DFT results

Calculations on the gas-phase reaction HfEt(OMe)3 → HfH(OMe)3 + C2H4 with transition-state theory on ωB97M-V//PBE0-D3(BJ) (remark: not checked against measurements) yield a log10 k$_{uni}$ (s⁻¹) in the high-pressure limit at 200 °C of -3.9, a log10 k$_{uni}$ (s⁻¹) in the high-pressure limit at 300 °C of -1.0 and a log10 k$_{uni}$ (s⁻¹) in the high-pressure limit at 400 °C of 1.2.

Calculations on the gas-phase dissociative electron attachment e⁻ + SeH(OMe) → SeH + OCH3⁻ with r2SCAN-D4//ωB97X-D3(BJ) (remark: not checked against measurements) yield a thermodynamic threshold energy at 0 K of 0.57 eV.

Calculations on adsorbed Ir(C$_2$H$_4$)(CO)$_3$ on Ir(111) with optB88-vdW//rev-vdW-DF2 (remark: the same calculation in rev-vdW-DF2 missed its lab check; a ligand is bound by another atom than usual; some starts fell apart, so it may be short-lived) yield a formation energy referenced to solid Ir and gas-phase CH$_4$, H$_2$O and H$_2$ of 4.49 eV.

With r2SCAN + a Boltzmann size-effect model, we obtain for TaPd$_2$ [Immm, No. 71] ((110)-oriented single crystal, current direction [1$\bar{1}$0], completely diffuse boundary scattering at the surfaces) (remark: not checked against measurements; its bulk resistivity comes from a calculation that missed its lab check) an electrical resistivity at T = 295 K for a square cross-section interconnect line with 5 nm width of 27.3 μΩ-cm, an electrical resistivity at T = 295 K for a square cross-section interconnect line with 10 nm width of 20.0 μΩ-cm and an electrical resistivity at T = 295 K for a square cross-section interconnect line with 20 nm width of 16.3 μΩ-cm.

With ωB97X-D3(BJ), we obtain for the reactant complex of the gas-phase silylation TaF5 + SiH2Cl2 → Ta(SiHCl2)F4 + HF (singlet) a molar entropy at 298 K and 1 bar referenced to the isolated reactants of -146.1 J/(mol K), a bond length d_Ta–Cl of the additional bond between the two reacting species of 2.73 Å, a Mayer bond order of the extra tantalum–chlorine bond connecting the two reactant fragments of 0.31 and a q$_{Hirshfeld}$ (first reactant fragment) of -0.19 e.

With r2SCAN, we obtain for interstitial H in amorphous In-Zn oxide (In:Zn = 1:2) (156-atom sample no. 2) (remark: a learned potential made the glass; not checked against measurements; the RPA puts such levels lower in energy; corrected for the glass's own relaxation) a (+1/-1) CTL below the CBM (minimum-energy site for each charge, hydridic H only at -1) of -1.40 eV and a thermodynamic (+1/-1) level measured downwards from the conduction band minimum, with the site optimized separately for each charge state of -1.05 eV.

With r2SCAN+rVV10, we obtain for a slab model of the orthorhombic Pbcn ZrO$_2$ (011) surface (free-standing, 3 cation layers) (indices in the a, b, c = 5.0, 5.6, 5.2 Å setting, adsorbate-free) (remark: not checked against measurements; the Pbcn crystal isn't quite a minimum; the film left that phase as it relaxed, and what it became depends on the search) an excess stress per surface in the direction of the 5.03 Å cell edge (positive values tensile) of -1.33 N/m, an excess in-plane normal force per unit width per face perpendicular to the 5.03 Å cell edge (positive in tension) of -1.18 N/m and a magnitude of the excess stress σ$_{xy}$ per face (x along the 5.03 Å cell edge) of 0.34 N/m.

Calculations on BaAl$_2$Si$_2$ [Cmcm, No. 63] (r2SCAN cell and atomic positions, with b > c > a) with r2SCAN + Boltzmann transport with a constant mean free path (remark: this method missed its lab check) yield an apparent carrier conc. n$_{Hall}$ at 295 K (from magnitude of avg. R$_H$) of 0.541 ×10²² cm⁻³ and a μ$_H$/λ at 295 K (mean free path λ in nm) of 2.06 cm²/(V s).

With r2SCAN on HSE06 geometries, we obtain for interstitial Y in diamond cubic Si [Fd-3m] (charge 0, spin 3/2, about Td symmetry, nucleus: Si with 4 Si at 2.35 to 2.36 Å, 8.07 Å from the atom with the most spin, mean of 24 alike) (remark: the ground state is unsure; probably depends on the cell's size; rough, as it's sensitive to the k-mesh; the isotropic part lacks core polarization) a ²⁹Si a$_{iso}$ of -4.57 MHz and an axial component b of the ²⁹Si hyperfine tensor (A∥ = a + 2b) of -0.08 MHz.

Calculations on the reaction O-H* + Ir(acac)3 → O-Ir(acac)2* + Hacac (first ligand exchange) on m-HfO$_2$($\bar{1}$11) surface with mixed hydroxylation, 2.3 bridging and 2.3 terminal OH per nm² (surface cell area 1.31 nm²) with rev-vdW-DF2//r2SCAN+rVV10 (remark: r2SCAN+rVV10 missed its lab check on barriers; crowded by its periodic images) yield an activation barrier relative to the adsorbed state of 1.67 eV and a reverse barrier (from the adsorbed state) of 2.35 eV.

Calculations on the surface step SiH$_3$OC(CH$_3$)(CHC(CH$_3$)(O))* → SiH$_2$OC(CH$_3$)(CHC(CH$_3$)(O))* + H* on the Co/Si-terminated CoSi$_2$(110) surface with optB88-vdW//rev-vdW-DF2 (remark: not checked against measurements; a lower, chelated state may have been missed) yield a Δ$_r$E for separately adsorbed species of -0.71 eV.

With transition-state theory on rev-vdW-DF2//r2SCAN+rVV10, we obtain for the reaction [O]* + Mo(CO)6 → [O]Mo(CO)5* + CO at a full inhibitor layer of CF3COOH (bound by CF3COOH → C2OF3* + O* + ½ H2; 3.9 per nm²) on clean molybdenum (110) surface (1.54 nm² slab cell, gas phase at 10 Pa) (remark: not checked against measurements; with estimated vibrations) a log10 of the net rate per site in s⁻¹ at 150 °C, for this reaction in the absence of competing ones of -24.1, a log10 of the net rate per site in s⁻¹ at 250 °C, for this reaction in the absence of competing ones of -20.2 and a log10 of the net rate per site in s⁻¹ at 350 °C, for this reaction in the absence of competing ones of -17.5.

Calculations on the reaction AlH(CH2CHCH2)* → AlH* + CH2CHCH2* on Al/Co-terminated CoAl(110) with r2SCAN+rVV10//rev-vdW-DF2 (remark: the same calculation in rev-vdW-DF2 missed its lab check; the barrier may be too low, as DFT didn't follow the whole path; the slab's lower magnetic state isn't used) yield a reaction barrier measured from the adsorbed reactant of 1.20 eV.

With scalar-relativistic r2SCAN, we obtain for an isolated neutral N–Hf atom pair (collision: head-on, energy: CM frame, electronic state: lowest found) (remark: not checked against measurements) a minimum approach distance at an energy of 300 eV of 0.655 Å, a minimum approach distance at an energy of 1000 eV of 0.4553 Å and a minimum approach distance at an energy of 3000 eV of 0.3066 Å.

With BEEF-vdW on rescaled rev-vdW-DF2 geometries, we obtain for a single Ru_Si defect 0.4 Å beneath the Si-terminated TaSi$_2$(10$\bar{1}$2) surface (remark: the same calculation in rev-vdW-DF2 missed its lab check on pure metals) a substitutional formation energy E$_{form}$ (Ru supplied by solid ruthenium, Si removed to solid silicon) of 1.23 eV and an energy of segregation from the corresponding site 4.2 Å deep to this site (negative if favorable) of -0.39 eV.

With dielectric-dependent r2SCAN hybrid on r2SCAN geometries, we obtain for the vacancy-type Frank partial dislocation in Ge [Fd$\bar{3}$m, No. 227] (Burgers vector b = 1/3⟨111⟩, dislocation line ∥ ⟨110⟩, stacking fault plane (111), most stable core found, periodic dipole array, core–core distance 16 Å) (remark: not checked against measurements; the cell has little or no gap, so it may not be converged; a split core, whose energy depends on the cell; an electronic state is unsure) an E$_{core}$ + E$_{el}$ + E$_{SF}$ per unit length of dislocation of 0.891 eV/Å.

Calculations on the reaction O-Sn(NMe2)3* → O-Sn(NMe2)(NMeCH2)* + HNMe2 (hydrogen transfer between ligands; following O-H* + Sn(NMe2)4 → O-Sn(NMe2)3* + HNMe2; the grafted Sn is bonded to one O of the surface) on α-cristobalite SiO2(101) with 4.9 single silanols per nm² (1.63 nm² cell) with transition-state theory on ωB97M-V//r2SCAN+rVV10 (remark: not checked against measurements; a lower path may exist) yield a common logarithm of the reaction rate constant over the barrier (s⁻¹) at T = 100 °C of -14.9, a common logarithm of the reaction rate constant over the barrier (s⁻¹) at T = 200 °C of -9.1, a common logarithm of the reaction rate constant over the barrier (s⁻¹) at T = 300 °C of -5.4 and a common logarithm of the reaction rate constant over the barrier (s⁻¹) at T = 400 °C of -2.7.

With r2SCAN, we obtain for monoclinic (P21/c) ZrO2 with Ga on 6.25% of the cation sites and Nb on 6.25% of the cation sites (stress-free, one quasi-random Zr28Ga2Nb2O64 cell) (remark: not checked against measurements) a one third of the trace of the optical dielectric tensor of 4.91.

Calculations on wurtzite Al$_{0.67}$Sc$_{0.33}$N alloyed with Ca at 8.33% of the metal sites and O at 8.33% of the non-metal sites (stress-free, single Al$_{28}$Sc$_{16}$Ca$_4$N$_{44}$O$_4$ special quasirandom structure, collective polarization reversal through the hexagonal-BN-like intermediate) with r2SCAN+rVV10 yield a volume per cation at the transition state of 22.83 Å3, an axial ratio c/a at the transition state of 1.262 and a calculated electronic band gap (at the transition state) of 1.9 eV.

Calculations on the reaction Ga(CH3)2* + F* + CH4(g) → Ga(CH3)3* + HF(g) at a top Ga atom (originally bonded to 3 F and 2 O) on fluorine-passivated β-Ga$_2$O$_3$(010) with 11.6 fluorine atoms per nm² (surface unit cell of 1.37 nm²) with ωB97M-V//r2SCAN+rVV10 (remark: not checked against measurements; a state may be metastable; the surface is metastable, as it has a lower form) yield a reaction energy for uptake of the ligand of 1.95 eV.

With HISS, we obtain for F occupying the oxygen site in a-InGaZnO$_4$ cooled from the melt at 270 K/ps (where the removed O had bonds to Ga (1.84 Å), Zn (1.98 and 2.15 Å) and In (2.20 Å)) (remark: a learned potential made the glass; not checked against measurements; one site in one model) an O-vacancy filling reaction energy vs. ½F$_2$ (q$_{empty}$ = 0, q$_{filled}$ = +1, E$_F$ at CBM, favorable below zero) of -4.22 eV and an O-vacancy filling reaction energy vs. ½F$_2$ (q$_{empty}$ = +2, q$_{filled}$ = +1, E$_F$ at CBM, favorable below zero) of -5.89 eV.

With r2SCAN, we obtain for an In atom (bonded to 6 O; 3.11 Å from the defect) at an O vacancy holding two H (charge +2; as one H on metal and a hydroxyl; the missing O was bonded to 2 In, 1 Ga and 1 Zn; nearest metals Ga at 1.8 Å, In at 2.2 Å, Zn at 2.5 Å, In at 2.5 Å and In at 3.6 Å) in non-crystalline In–Ga–Zn oxide with [In]:[Ga]:[Zn] = 2:3:1 (remark: such values missed their lab check, which had only other elements; a learned potential made the glass) a ¹¹⁵In quadrupolar coupling constant C_Q of 208 MHz and an EFG tensor asymmetry of 0.14.

Calculations on a Ga atom (bonded to 4 O; to 5 O without the defect; 2.73 Å from the defect) at interstitial H (charge +1; as a hydroxyl; nearest metals Ga at 2.5 Å, Ga at 2.5 Å, Ga at 2.7 Å, Ga at 2.7 Å and Ga at 2.8 Å) in amorphous In-Ga-Zn oxide (In:Ga:Zn = 1:4:1) with LAK on r2SCAN geometries (remark: such values missed their lab check; a learned potential made the glass) yield a ⁷¹Ga C_Q of 21.4 MHz.

Calculations on an O atom (neighbours Ga at 1.90 Å (which has 4 O), Ga at 2.06 Å (5 O), Ga at 2.09 Å (5 O), In at 2.32 Å (6 O); 2.08 Å from the defect) at an O vacancy holding one H (charge +1; as H on metal; the missing O was bonded to 1 In and 3 Ga; nearest metals Ga at 2.1 Å, Ga at 2.1 Å, In at 2.2 Å, Ga at 2.4 Å and Ga at 3.2 Å) in In-Ga-O in the amorphous phase (In:Ga at. ratio 1:2) with HSE06 ΔSCF on r2SCAN geometries (remark: not checked against measurements; a learned potential made the glass; without the cell's charged background, about 0.2 eV higher per unit of positive charge) yield an oxygen 1s core-level binding energy minus its mean value in the film without defects of 0.85 eV.